Calculated properties

DD-PBE0 on HSE06 geometries predicts that a substitutional vanadium impurity at the silicon site neighboring a substitutional phosphorus impurity at the silicon site in 4H-CSi (P63mc, hexagonal) (4H polytype, charge +1, spin 1/2, on the quasi-cubic site of Si and the quasi-cubic site of Si, about C1 symmetry, nucleus: Si with 4 C at 1.87 to 1.89 Å, 3.1 Å from the atom with the most spin) has a ∫(ρ↑ − ρ↓) dV over the atom's Voronoi cell of 0.009 electrons.
DD-PBE0 on HSE06 geometries predicts that the tungsten-lanthanum pair (W_Hf–La_Hf) in baddeleyite-type HfO2 (charge +2, spin 1/2, about C1 symmetry, nucleus: Hf with 7 O at 2.01 to 2.24 Å, 2.22 Å from the atom with the most spin) has a ∫(ρ↑ − ρ↓) dV over the atom's Voronoi cell of -0.005 electrons.